Simulation summary

At the rev-vdW-DF2 on r2SCAN+rVV10 geometries level, one triplet O2 molecule in GeS₂ glass (lowest-energy site in one cell, centered 3.74 Å from the nearest atom of the pristine glass, shortest contact O–S 3.37 Å) (remark: not checked against measurements; a learned potential made the glass; the search can miss sites where the gas takes an electron or reacts) shows a solution energy (from the free gas, negative if bound) of -0.25 eV.
At the RPBE on rescaled r2SCAN geometries level, N at a vacancy trap on the B sublattice of hexagonal TiB₂ (P6/mmm, no. 191) (N adjacent to 3 B, including the cost of creating the vacancy, NH₃ as N source with H₂ as by-product, elemental reservoir for the removed B) (remark: not checked against measurements) shows a solution energy (without zero-point energy) of 4.08 eV and a solution energy (with zero-point energy from r2SCAN) of 3.66 eV.
At the PBEsol on r2SCAN geometries level, a Nb atom occupying a Si lattice site in cubic CoSi₂ (Fm3̄m, no. 225) (rich limits from the elemental reference phases or the onset of spontaneous vacancy formation, neglecting secondary compound phases) (remark: not checked against measurements) shows a solution energy (Co-rich, Nb from bulk Nb) of -0.12 eV and a solution energy (Si-rich, Nb from bulk Nb) of 0.75 eV.
According to DFT (r2SCAN), a Cd atom occupying a N lattice site in hexagonal NbN (P6̄m2, no. 187) (remark: not checked against measurements; a structure wasn't relaxed in its final electronic state) has a solution energy (against bulk Cd and N2) of 12.90 eV.
According to PBEsol on r2SCAN geometries, an added Pd atom in a-WN (initial guess: largest voids, structure relaxed, mean across sites) (remark: not checked against measurements; a learned potential made the glass; an estimate, as the glass settled further at some sites; the glass settled further at some sites) has a solution energy (against bulk Pd) of 0.61 eV.
At the PBEsol on r2SCAN geometries level, an added Mo atom in a-Al₃O₃N (+2 charge state, Fermi level at the middle of the gap, averaged over supercells using the most stable site in each) (remark: not checked against measurements; a learned potential made the glass) shows a solution energy (against bulk Mo) of 3.54 eV and a solution energy (against a free Mo atom) of -3.58 eV.
At the RPBE on rescaled r2SCAN geometries level, interstitial B in Hf (P63/mmc) (most stable site, B next to 6 Hf, B taken from B2H6 with release of H2) (remark: the same calculation in r2SCAN missed its lab check on heats of solution) shows a solution energy (without zero-point energy) of -0.44 eV and a solution energy (with zero-point energy from r2SCAN) of -0.76 eV.
At the PBEsol on r2SCAN geometries level, the Sn interstitial in hexagonal Ti₂AlC (P6₃/mmc, no. 194) (remark: not checked against measurements; it pushes an atom of Al off its site) shows a solution energy (against bulk Sn) of 0.22 eV.